According to RPBE//r²SCAN+rVV10, the reaction O-SiMe2(NMe2)* + H2O2 → O-SiMe2(OOH)* + HNMe2 (co-reactant's ligand exchange; following O-H* + SiMe2(NMe2)2 → O-SiMe2(NMe2)* + HNMe2; the grafted Si is bonded to one O of the surface) on hydroxylated α-cristobalite SiO2(101) with 4.9 single silanols per nm² (1.63 nm² surface cell) (remark: r2SCAN+rVV10 missed its lab check on barriers; a higher saddle may lie on the way; a lower path may exist) has a surface reaction barrier from the adsorbed reactant, E_act of 1.23 eV, a TS energy vs. separated reactants of 0.96 eV, a reverse activation barrier measured from the adsorbed final state of 1.92 eV and an overall reaction barrier, maximum energy rise from any state to a subsequent state, including product desorption of 1.23 eV.